DFT results

At the MACE-MPA-0 (machine-learned potential) level, tetragonal TiNbN₂ (P4/mmm, tetragonal) shows an elastic constant C44 of 63.54 GPa, a Poisson's ratio (Hill average) of 0.325, a longitudinal speed of sound in a polycrystal of 7.922 km/s, a transverse speed of sound in a polycrystal of 4.038 km/s and an elastic Debye temperature of 619.5 K.
According to PET-OMAD-S (machine-learned potential), ZrSn3S8 (R-3m) has an elastic constant C44 of 23.62 GPa.